r2SCAN meta-GGA predicts that Ba25SnF54 in P1 has a net magnetic moment of 0.00 μB per atom.

r2SCAN meta-GGA gives Tl3Hf4Zr2N4 in P63/mmc a net magnetic moment of 0.00 μB per atom.

r2SCAN meta-GGA predicts that Ta3Co3GaSiAs in C222 has a net magnetic moment of 0.00 μB per atom.

r2SCAN meta-GGA predicts that FeAlGe in I4mm has a net magnetic moment of 0.00 μB per atom.

r2SCAN meta-GGA gives CsTi2W9Si22N44 in Pm a net magnetic moment of 0.01 μB per atom.

HSE06 hybrid DFT predicts that Ca5Y2O7 in I4/mmm has a net magnetic moment of 0.00 μB per atom.

r2SCAN+rVV10 predicts that Ca4Cd2As2Te3 in P-3m1 has a net magnetic moment of 0.00 μB per atom.

r2SCAN meta-GGA gives SrCa(O2)2 in C2 a net magnetic moment of 0.00 μB per atom.

r2SCANh predicts that Li3Pr4CuMo8O32 in C2 (remark: 4f moments left out) has a net magnetic moment of 0.00 μB per atom.

r2SCAN meta-GGA predicts that KSc12Hf6C8N7Cl6 in P31m has a net magnetic moment of 0.00 μB per atom.

r2SCAN meta-GGA predicts that barium pyroborate in P21 has a net magnetic moment of 0.00 μB per atom.

r2SCAN meta-GGA gives HgCdBe3Se5 in C2221 a net magnetic moment of 0.00 μB per atom.